Calculated properties

At the GGA-PBEsol level, migration of P atoms through the bulk molybdenum lattice (remark: the same calculation in r2SCAN missed its lab check) shows a vacancy-mediated migration barrier of substitutional P on Mo sites, as an P–vacancy pair of 1.21 eV and a migration barrier of the P interstitial or interstitialcy of 0.30 eV. At the r²SCAN+rVV10 level, the etch step (*Si)3CH + H(g) → (*Si)2CH2 + *Si• (H• breaking the C-Si back bond, from the C side) on (000-1) face of 4H-SiC with one hydrogen atom bonded to every surface carbon atom (0.98 nm² cell) (remark: on the hexagonally stacked one of this polytype's two terraces) shows a newly formed C–H bond distance in the product state of 1.09 angstrom. According to TASK, an O vacancy near the interface of HfO2 on In-terminated InP(001) (3.3 Å into the amorphous HfO2 from interface 1, the upper cation-terminated (001) face of InP against HfO2, at a site bonded to 4 Hf) (remark: one site in one model; shallow levels aren't counted; a lower structure may be missing) has an equilibrium defect charge state across the full band gap of InP of 2 e. At the r²SCAN ΔSCF on r²SCAN+rVV10 geometries level, a C atom (in C6H18N3Zr; bonded to 3 H and N; one of 6 alike) of the adsorbed product of the step N-H* + Zr(NMe2)4 → N-Zr(NMe2)3* + HNMe2 on TiN(111), with a full layer of NH in the places of the next N (coverage 1.08 per nm²) (remark: not checked against measurements; an idealized termination; the product may have lower forms) shows an initial-state part of the C 1s shift (relative to C bonded to 3 H and N in gaseous Zr(NMe2)4, a mean over 8 such atoms, after adding the adsorbate-free surface's work function) of -1.02 eV. According to transition-state theory on r²SCAN+rVV10, the reaction B(CH3)3(g) → B(CH3)2* + CH3* (dissociative adsorption; B(CH3)2 goes to the Si rest atom and CH3 to the Si adatom) at an adatom and the nearest rest atom (bare Si and bare Si) on clean Si(111)-2×2 adatom surface (1.54 nm² cell) (remark: this method missed its lab check on barriers) has a log10 of the rate coefficient in s⁻¹ for crossing the barrier out of the adsorbed state at 400 °C of 6.8, a log10 of the rate coefficient in s⁻¹ for crossing the barrier out of the adsorbed state at 600 °C of 8.2, a log10 of the rate coefficient in s⁻¹ for crossing the barrier out of the adsorbed state at 800 °C of 9.1 and a log10 of the rate coefficient in s⁻¹ for crossing the barrier out of the adsorbed state at 1000 °C of 9.7. According to r²SCAN+rVV10, the band of the O-H stretch of weakly hydrogen-bonded OH bonded to Ga (one mode per cell) at the reacting site before the step O-H* + TiCl4 → O-TiCl3* + HCl on amorphous InGaZnO4 slab bearing 6.9 OH per square nanometer of surface (1.2 nm² cell) (remark: not checked against measurements; one small patch, and a learned potential made the glass) has an out-of-plane IR intensity per cell of 0.9 km/mol. At the r2SCAN meta-GGA level, an oxygen vacancy close to the Si(001)–SiO2 interface in structural model 3 (0.9 Å into the Si from interface 1, total charge +1, reaction: Si-H-Si → Si-Si + H on a nearby anion) (remark: one path at one site in one model; only H's modes are counted; not checked against measurements) shows a ZPE correction to the forward barrier (H) of -0.052 eV, a ZPE correction to the forward barrier (D) of -0.037 eV, a ZPE(transition state) − ZPE(final state) for hydrogen of -0.188 eV, a ΔZPE of the reverse barrier with deuterium of -0.133 eV, a reaction-energy shift from zero-point motion for ¹H of 0.136 eV and a zero-point energy correction to the reaction energy, with deuterium of 0.096 eV. According to r2SCAN meta-GGA, an O atom (bonded to 3 Ga; 2.71 Å from the defect) at an O vacancy holding one H (charge +1; as H on metal; the missing O was bonded to 2 Ga and 1 Zn; nearest metals Zn at 1.9 Å, Ga at 2.0 Å, Ga at 2.5 Å, Ga at 3.1 Å and Ga at 3.2 Å) in a-Ga-Zn-O (cation ratio Ga:Zn = 2:1) (remark: not checked against measurements; a learned potential made the glass; without the cell's charged background, about 0.2 eV higher per unit of positive charge; with the core hole its sign may differ) has an initial-state O 1s core-level binding energy shift relative to the O average in the defect-free film of 0.67 eV and a defect-induced initial-state shift in the O 1s binding energy of the same atom of 0.04 eV. According to r²SCAN+rVV10, antipolar orthorhombic (Pbca) Hf0.5Zr0.5O2 with Ce on 12.5% of the cation sites (clamped to the polar phase's (001) plane at 0% biaxial strain, in its own lowest orientation, one quasi-random Hf14Zr14Ce4O64 cell) (remark: not checked against measurements) has an energy above the polar Pca2_1 film of -5.8 meV per formula unit. According to RPBE on rescaled r²SCAN geometries, a free-standing 0.95 nm diameter [2-1-10] nanowire of Al3Ir intermetallic (P63/mmc, hexagonal) (20 atoms per repeat, as Al15Ir5) (remark: this method missed its lab check on elements' work functions) has a work function of 4.28 eV. According to RPBE, Au at a Σ = 13 (320)[001] symmetric tilt GB in face-centred cubic Cu (one solute atom per 0.69 nm²) (remark: only its sign in r2SCAN was checked against measurements) has a Rice-Wang strengthening energy per solute atom (positive = strengthening, negative = embrittling), solute in its most stable site on either fracture surface of -0.11 eV. At the PBEsol ΔSCF on r²SCAN+rVV10 geometries level, a Cl atom (bonded to Hf; accepting an H bond from N; one of 2 alike) of intact adsorbed HfCl4 on GaN(10-10) slab with each top Ga terminated by a single NH2 and each top N by a single H (coverage 1.01 per nm²) (remark: not checked against measurements) shows a chemical shift ΔEb of the chlorine 2p3/2 binding energy relative to chlorine bonded to hafnium in HfCl4 vapour of -3.38 eV. According to PBEsol on HSE06 geometries, the N–N complex (N_O–N_O) in quartz-type germania (charge -1, spin 1/2, about C1 symmetry, nucleus: N with 2 Ge at 1.75 Å, part of the defect, 2.83 Å from the atom with the most spin) (remark: this charge is never the stable one) has an isotropic hyperfine parameter A_iso of ¹⁴N of 56.6 MHz, a ¹⁴N anisotropic hyperfine constant b (A∥ = a + 2b) of 7.02 MHz, a quadrupolar coupling constant CQ for nitrogen-14 of -3.83 MHz and a N↑ − N↓ in the atom's Voronoi cell of 0.169 electrons. According to LAK on r²SCAN geometries, a Ga atom (neighbours O at 1.83, 1.83, 1.86 and 1.97 Å; nearest metal Zn at 3.08 Å; 2.37 Å from the defect) at interstitial H (charge +1; as a hydroxyl; nearest metals Ga at 2.4 Å, Ga at 2.4 Å, Ga at 2.7 Å, In at 3.1 Å and Ga at 3.1 Å) in amorphous multicomponent oxide with In, Ga and Zn cations in a mole ratio of 1:4:1 (remark: such values missed their lab check; a learned potential made the glass) has a C_Q(⁷¹Ga) of 26.1 MHz and a quadrupolar asymmetry of 0.29. At the HISS level, a Se vacancy with added 2 F near the interface of amorphous Al2O3 on monolayer WSe2 (1.6 Å into the monolayer WSe2 from interface 1) (remark: one site in one model; includes a wider rearrangement of the stack; the same calculation in HSE06 missed its lab check) shows a trap level Et(0/-1) measured from EV of the WSe2 monolayer of 0.95 eV. According to DD-PBE0 on HSE06 geometries, Ge on Y's site next to N on O's site in cubic Y2O3 (Ia-3) (charge -1, spin 1/2, on the Y site with 6 O at a mean 2.28 Å, about C1 symmetry, nucleus: Ge with 1 N at 1.82 Å and 2 O at 1.91 to 1.95 Å, part of the defect and with the most spin) (remark: this charge is never the stable one; the isotropic part lacks core polarization) has a ⁷³Ge Fermi contact hyperfine interaction of -692 MHz and a ⁷³Ge anisotropic hf coupling A_aniso (A∥ = A_iso + 2A_aniso) of -18.8 MHz. According to GGA-PBEsol, PtAl2 (Fm-3m) (fluorite-type structure, under a constant hydrostatic pressure of 8 GPa, in tension along [100], other stresses relaxed, stress and strain counted from the hydrostatic state) (remark: past the first instability in r2SCAN) has a true stress at 40% tensile strain of 38.7 GPa, a true stress at 42.5% tensile strain of 40.6 GPa, a true stress at 45% tensile strain of 42.3 GPa, a true stress at 47.5% tensile strain of 43.6 GPa, a true stress at 50% tensile strain of 44.7 GPa and a true stress at 52.5% tensile strain of 45.6 GPa. At the r²SCAN+rVV10 level, a dangling bond on an N atom bonded to three Ga, near SiO2/polar-Al0.25Ga0.75N interfaces (1.0 Å into the Al0.25Ga0.75N from interface 2, the N face, (000-1), of Al0.25Ga0.75N against SiO2, total charge 0, reaction: N-H + H′2 → N-H′ + HH′) (remark: one path at one site in one model; not checked against measurements) shows an initial-state energy EIS referenced to the isolated neutral passivated dangling bond and H2(g) of -0.12 eV, a TS energy vs. isolated neutral passivated site + H2(g) of 3.27 eV and an energy of the reaction end point, taking the isolated charge-neutral passivated site plus H2(g) as zero of -0.12 eV. According to HSE06 on r²SCAN geometries, nickel interstitial in amorphous As2Se3 (charge 0, mean over cells' lowest sites) (remark: not checked against measurements; a learned potential made the glass; the guest binds to a flaw of the glass in some cells) has an E_sol vs. isolated Ni atom of -3.81 eV. According to LAK + Landauer transport, W at the symmetric Σ9 (114)[1-10] tilt GB in Rh (fcc) (substituting for Rh, 0.82 solute atoms per nm²) (remark: the same calculation in r2SCAN missed its lab check on pure metals' clean boundaries; may not be converged) has a solute-induced increase in specific grain boundary resistance of 0.023 fΩ m², an AR of 0.422 fΩ m², a ⟨R⟩, average electron reflection probability of 50.2 % and an area-normalised Landauer conductance, G/A of 1.191 ×10¹⁵ S/m². At the LDA on r²SCAN+rVV10 geometries level, a slab model of the monoclinic ZrO2 (111) surface (P21/c, free-standing, 6 cation layers) (bare, doped with 2 Y for Zr and 1 O vacancy per 49 Å² cell, dopants in the outermost cation layer) (remark: not checked against measurements) shows a doping reaction energy (reactant: bixbyite Y2O3, by-product: monoclinic ZrO2) of -0.164 eV per Y and a Δ(E_vac,near − E_vac,far) on doping (faces near to and far from the dopants) of -0.27 eV. According to optB86b-vdW on r²SCAN geometries, Cd on Ti's site in TiAl3 (I4/mmm) (remark: not checked against measurements) has a dissolution energy of Cd with elemental bulk Cd and Ti as reference states of 2.69 eV. According to r²SCAN+rVV10, one Zr adatom at the A step of Pd(111), the step with a square microfacet (remark: this method missed its lab check on barriers; the adatom is metastable, as it's lower once it enters or rearranges the surface; the slab's magnetism may be an artefact) has a step-edge diffusion barrier (hopping along the step's foot) of 0.555 eV, an Ehrlich-Schwoebel (ES) barrier, hopping mechanism, as descent saddle minus terrace saddle of 1.328 eV and a ΔEES for the exchange mechanism, ETS(descent) − ETS(terrace) of 0.194 eV. According to r²SCAN molecular dynamics, one impact of a neutral 25 eV Ar atom on fluorinated monoclinic HfO2(-111), with 18.3 F per nm², after adding 3.1 HF per nm² (incident along the normal, on a line that passes 1.60 Å from F 2.5 Å below the top and 0.76 Å from F 3.6 Å below the top, slab at 0 K) (remark: not checked against measurements; one trajectory, not a mean) has a number of slab bonds broken and not re-formed between the remaining atoms after relaxation of 0.00 and a newly formed bond count in the slab among the atoms that remain, after relaxation of 1. At the r²SCAN+rVV10 level, the reaction N-Zr(NEtMe)3* + NH3 + NH3 → N-Zr(NH2)(NEtMe)2* + HNEtMe + NH3 (co-reactant's ligand exchange; following N-H* + Zr(NEtMe)4 → N-Zr(NEtMe)3* + HNEtMe; the grafted Zr is bonded to one NH and one NH2 of the surface) on β-Si3N4(0001) (NH2: 6.0/nm², NH: 6.0/nm²) (1.50 nm² cell) shows a lower bound on the magnitude of the TS imaginary frequency of 803 cm-1. At the transition-state theory on r²SCAN+rVV10 level, one triplet O2 molecule in amorphous Hf2Si2O5N2 (at one cell's bottleneck, centred 1.77 Å from the nearest atom of the undisturbed glass, closest contact O to O 2.32 Å) (remark: not checked against measurements; a learned potential made the glass; bonds of the glass change; the search can miss sites where the gas takes an electron or reacts; for the intact gas, which may also react with the glass; what the saddle joins is unconfirmed; the top is approximate, as no saddle converged; uncertain by an order of magnitude or more; a real film may be far more permeable) shows a log10 of that cell's dilute-gas permeability in mol/(m s Pa) at 25 °C of -61.0, a log10 of that cell's dilute-gas permeability in mol/(m s Pa) at 200 °C of -44.2, a log10 of that cell's dilute-gas permeability in mol/(m s Pa) at 400 °C of -35.7 and a log10 of that cell's dilute-gas permeability in mol/(m s Pa) at 900 °C of -26.9. At the HSE06-D3(BJ)//r²SCAN+rVV10 with a ωB97M-V cluster correction level, the etch step (*O)3SiCl + HCl(g) + H2O(g) → (*O)2SiCl2 + *OH + H2O(g) (HCl breaking the Si-O back bond, with H2O as the proton's relay) on α-cristobalite SiO2(101) slab terminated by 4.9 single Si–OH groups per nm² of surface (1.63 nm² cell) (remark: r2SCAN+rVV10 missed its lab check on barriers; a higher saddle may lie on the way; a lower path may exist; a proton is already shared or passed in the adsorbed state) shows an Ea (from the adsorbed state) of 2.28 eV. At the r²SCAN+rVV10 level, the etch reaction W(s) + 4 CO(g) → W(CO)4(g) of solid tungsten (Im-3m) (remark: not checked against measurements) shows an overall reaction energy per removed atom of -0.81 eV. According to DD-r²SCAN, N on O's site next to interstitial H in bixbyite In2O3 (Ia-3) (net spin 1 μB at charge +3 and 0 μB at charge +2, in a metastable form at charge +3) (remark: it has rearranged away from the named sites; one charge is never the lowest (negative U); the pair isn't bound at some charges; such values missed their lab check) has an E_rel (q = +3, from the q = +2 geometry) of 1.30 eV and an E_rel (q = +2, from the q = +3 geometry) of 1.44 eV. At the LC-ωPBE-D3(BJ)/SMD//B3LYP-D4 level, Si–Si bond scission by OH⁻ in water for the silicon model cluster SiH2(SiH3)–SiH3 (no further explicit waters, etchant at 1 mol/L, associative path) (remark: this method missed its lab check; the change with temperature is unreliable; with so few waters the barrier may be far off) shows a decadic logarithm of the Eyring–Polanyi rate per bond in s⁻¹ at 80 °C with etchant at 1 mol dm⁻³ of 7.1. At the ωB97M-V/SMD//B3LYP-D4 with no outer waters level, aqueous-phase [VO2(C2H5NO2)2(H2O)]+ (trigonal bipyramidal, singlet, ligand bound by 2 carboxyl O, protonated at amine N ×2; ligand, in any protonation state: glycinate) shows an E(HOMO) of -10.741 eV, a lowest unoccupied MO energy (orbital may be spatially diffuse) of -0.256 eV, a solvation free energy (continuum model) of -473.9 kJ mol⁻¹ and an electric dipole moment μ (centre-of-mass origin) of 30.24 D. According to rev-vdW-DF2, the reaction CH3CH(CH3)OH* → CH3CH(CH3)O* + H* on Ir(111) precovered with 7.8 Cl per nm² (1.03 nm² cell) (remark: the barrier may be too high, as the path starts above the reactants' lowest state; the search may have missed a lower arrangement of the layer) has a length of the breaking O-H bond in the transition state of 1.49 angstrom, a ν‡ (magnitude of the imaginary frequency, fixed slab) of 621 cm-1, a Bader charge on the adsorbate in the transition state (net) of -0.10 e and a ΔE_ZPE‡ for the forward reaction of -0.20 eV.